DFT results

Compound, Case, Functional, Remark, Hf 4f7/2 BE shift from the substrate signal [eV]
"HfO2(-111) (monoclinic, fluorinated, F coverage 18.3 nm⁻²)", "surface Hf atom (bonded to 4 F and 4 O; 2.2 Å below the adsorbate-free surface's top heavy atom) beside intact adsorbed SiHMe3, coverage 0.76 per nm²", PBEsol ΔSCF on r²SCAN+rVV10 geometries, "its lab check passed, but had no case like this; the surface is metastable, as it has a lower form; a bond of the surface opens; less sure for a transition metal in a compound", 0.93